rSCAN gives orthorhombic Au2P2Pb [Cmcm, orthorhombic] a density of states within about 0.4 eV of the Fermi level of 0.309 states/eV per atom.

DFT-PBEsol gives SnGe3 [P-4m2] a density of states within about 0.4 eV of the Fermi level of 0.069 states/eV per atom.

DFT-PBE gives indium on the aluminum site (InAl) in A15 AlNb3 [Pm-3n, cubic] (1 in 8) a density of states within about 0.4 eV of the Fermi level of 1.253 states/eV per atom.

DFT (LDA) gives trigonal GeSiSn [P3m1, trigonal] a density of states within about 0.4 eV of the Fermi level of 0.098 states/eV per atom.